Relaxed structures from a DFT study of these cases:
- solid Sm(diglyme)(hfac)3; molecular crystal, an ordered model of a disordered crystal
- gaseous Sm(diglyme)(hfac)3; an ordered model of a disordered crystal

They can include metastable forms, forms that only their symmetry keeps from distorting, and reference structures, such as a clean host or a free molecule. Many lattices were held, and may come from another functional.

The crystal (SmC21H17O9F18), relaxed in rev-vdW-DF2 with the lattice free:
{"group": "P2_1/c", "cell": {"a": 10.057, "b": 15.537, "c": 20.509, "beta": 111.96}, "sites": [["C", "4e", 0.0591, 0.2401, 0.1361], ["C", "4e", 0.0596, 0.7497, 0.1179], ["C", "4e", 0.1233, 0.5043, 0.292], ["C", "4e", 0.1537, 0.1479, 0.5755], ["C", "4e", 0.1652, 0.6192, 0.5843], ["C", "4e", 0.176, 0.6799, 0.6365], ["C", "4e", 0.1807, 0.2005, 0.6346], ["C", "4e", 0.222, 0.0355, 0.5044], ["C", "4e", 0.2494, 0.0576, 0.8011], ["C", "4e", 0.2536, 0.0068, 0.034], ["C", "4e", 0.2582, 0.091, 0.5713], ["C", "4e", 0.2673, 0.5538, 0.5958], ["C", "4e", 0.2859, 0.1159, 0.8573], ["C", "4e", 0.3037, 0.6265, 0.8698], ["C", "4e", 0.3067, 0.0186, 0.3312], ["C", "4e", 0.3105, 0.7188, 0.8492], ["C", "4e", 0.3389, 0.0684, 0.2758], ["C", "4e", 0.3957, 0.1767, 0.8698], ["C", "4e", 0.4077, 0.5967, 0.1703], ["C", "4e", 0.4278, 0.2364, 0.9343], ["C", "4e", 0.4691, 0.678, 0.333], ["F", "4e", 0.0188, 0.0322, 0.8104], ["F", "4e", 0.0288, 0.2424, 0.6944], ["F", "4e", 0.0306, 0.7249, 0.1746], ["F", "4e", 0.0606, 0.5312, 0.2242], ["F", "4e", 0.0655, 0.749, 0.4211], ["F", "4e", 0.0665, 0.2257, 0.9332], ["F", "4e", 0.0977, 0.1557, 0.1397], ["F", "4e", 0.1075, 0.6787, 0.0935], ["F", "4e", 0.1347, 0.0751, 0.4448], ["F", "4e", 0.1432, 0.5136, 0.473], ["F", "4e", 0.1549, 0.5389, 0.0111], ["F", "4e", 0.1706, 0.576, 0.3328], ["F", "4e", 0.2327, 0.0898, 0.0498], ["F", "4e", 0.3439, 0.012, 0.4949], ["F", "4e", 0.355, 0.1873, 0.4145], ["F", "4e", 0.3765, 0.0049, 0.0205], ["F", "4e", 0.3893, 0.2022, 0.9857], ["F", "4e", 0.4302, 0.7439, 0.0363], ["H", "4e", 0.0511, 0.1521, 0.5318], ["H", "4e", 0.0761, 0.6232, 0.534], ["H", "4e", 0.1996, 0.0348, 0.3307], ["H", "4e", 0.2017, 0.6147, 0.8771], ["H", "4e", 0.2197, 0.7356, 0.8006], ["H", "4e", 0.2268, 0.114, 0.8922], ["H", "4e", 0.2643, 0.0503, 0.2229], ["H", "4e", 0.3058, 0.5739, 0.1718], ["H", "4e", 0.3092, 0.7391, 0.3923], ["H", "4e", 0.3312, 0.1384, 0.2825], ["H", "4e", 0.3789, 0.6488, 0.2898], ["H", "4e", 0.3875, 0.031, 0.384], ["H", "4e", 0.3941, 0.611, 0.9191], ["H", "4e", 0.4081, 0.5882, 0.1171], ["H", "4e", 0.424, 0.6651, 0.1849], ["H", "4e", 0.4317, 0.1723, 0.1771], ["H", "4e", 0.4821, 0.6457, 0.3829], ["O", "4e", 0.2735, 0.6878, 0.6968], ["O", "4e", 0.294, 0.2061, 0.6891], ["O", "4e", 0.3094, 0.0467, 0.7576], ["O", "4e", 0.3112, 0.5716, 0.8145], ["O", "4e", 0.3728, 0.5371, 0.6517], ["O", "4e", 0.3804, 0.0763, 0.6175], ["O", "4e", 0.4429, 0.7314, 0.8384], ["O", "4e", 0.471, 0.1916, 0.8337], ["O", "4e", 0.4807, 0.0462, 0.2788], ["Sm", "4e", 0.4949, 0.6148, 0.7617]]}

A free molecule (21 C, 18 F, 17 H, 9 O and 1 Sm atoms), relaxed in rev-vdW-DF2:
66
pbc="F F F"
H -3.423 2.902 -1.859
H -2.839 -3.696 -0.67
H 2.55 -3.141 2.961
H -1.332 2.928 3.032
H -0.443 1.414 3.469
H -1.85 1.344 2.35
H 2.041 -0.311 -4.075
H 1.359 1.306 -3.63
H 0.345 -0.172 -3.494
H 1.631 2.259 2.601
H 0.786 3.822 2.293
H 3.718 0.465 -2.622
H 3.501 -0.216 -0.979
H 1.279 3.631 -0.145
H 2.784 3.608 0.848
H 3.984 2.271 -0.902
H 2.483 2.564 -1.857
F -0.44 3.267 -3.949
F -0.162 4.608 -2.229
F -2.141 4.41 -3.162
F -4.768 -0.184 -0.296
F -4.543 1.361 1.253
F -5.264 1.907 -0.751
F -2.895 -1.537 -3.553
F -1.142 -2.819 -3.884
F -2.979 -3.671 -3.033
F -3.167 -4.359 1.566
F -2.875 -2.611 2.863
F -1.246 -4.062 2.592
F 1.665 -4.629 -0.287
F 3.682 -3.777 -0.493
F 3.105 -4.803 1.362
F 0.7 -0.587 4.878
F 2.725 0.188 4.526
F 2.428 -1.936 5.004
O -0.251 1.931 -1.487
O -2.116 0.554 0.115
O -0.817 -1.236 -1.661
O -0.893 -1.687 1.146
O 1.732 -1.843 -0.003
O 1.258 -0.166 2.175
C -2.619 2.303 -1.441
C -2.127 -2.889 -0.521
C 2.162 -2.38 2.29
C -1.299 2.549 -1.835
C -2.919 1.314 -0.492
C -1.648 -2.192 -1.636
C -1.706 -2.581 0.782
C 2.133 -2.621 0.909
C 1.748 -1.147 2.806
O -0.142 2.122 1.518
O 1.766 -0.01 -2.036
O 2.193 1.771 0.05
C -1.029 3.719 -2.804
C -4.392 1.105 -0.079
C -2.175 -2.575 -3.032
C -2.264 -3.417 1.954
C 2.654 -3.974 0.381
C 1.906 -0.887 4.318
C -0.991 1.942 2.673
C 1.36 0.229 -3.399
C 1.056 2.841 1.859
C 3.08 0.479 -1.723
C 1.857 3.06 0.603
C 2.983 1.875 -1.152
Sm 0.245 0.064 -0.005

A free molecule (21 C, 18 F, 17 H, 9 O and 1 Sm atoms), relaxed in rev-vdW-DF2:
66
pbc="F F F"
H -3.416 2.846 -1.858
H -2.977 -3.585 -0.776
H 2.605 -3.134 2.984
H -1.292 2.962 3.038
H -0.444 1.429 3.491
H -1.847 1.386 2.366
H 2.033 -0.312 -4.074
H 1.391 1.313 -3.604
H 0.34 -0.14 -3.492
H 1.658 2.213 2.624
H 0.846 3.793 2.316
H 3.724 0.411 -2.612
H 3.495 -0.285 -0.977
H 1.335 3.592 -0.123
H 2.838 3.545 0.873
H 4.021 2.192 -0.872
H 2.527 2.521 -1.826
F -0.487 3.184 -3.967
F -0.132 4.55 -2.284
F -2.144 4.367 -3.148
F -5.254 1.854 -0.756
F -4.748 -0.209 -0.199
F -4.543 1.41 1.275
F -3.091 -1.224 -3.45
F -1.394 -2.499 -4.02
F -3.192 -3.398 -3.134
F -2.833 -2.749 2.812
F -1.251 -4.218 2.399
F -3.212 -4.41 1.426
F 1.992 -4.581 -0.366
F 3.94 -3.561 -0.402
F 3.331 -4.709 1.37
F 0.558 -0.74 4.901
F 2.549 0.152 4.632
F 2.354 -1.997 5.046
O -0.237 1.917 -1.453
O -2.105 0.545 0.169
O -0.854 -1.18 -1.688
O -0.88 -1.776 1.08
O 1.79 -1.823 0.027
O 1.183 -0.213 2.225
C -2.61 2.262 -1.424
C -2.22 -2.825 -0.606
C 2.192 -2.382 2.319
C -1.291 2.516 -1.816
C -2.909 1.29 -0.457
C -1.744 -2.083 -1.69
C -1.736 -2.62 0.696
C 2.221 -2.591 0.933
C 1.698 -1.186 2.85
O -0.115 2.115 1.536
O 1.764 -0.037 -2.031
O 2.219 1.718 0.073
C -1.031 3.666 -2.812
C -4.382 1.091 -0.043
C -2.363 -2.322 -3.081
C -2.273 -3.512 1.836
C 2.876 -3.878 0.392
C 1.795 -0.959 4.372
C -0.975 1.965 2.689
C 1.364 0.234 -3.39
C 1.096 2.807 1.881
C 3.086 0.425 -1.713
C 1.902 3.012 0.626
C 3.013 1.816 -1.127
Sm 0.247 0.037 0.013
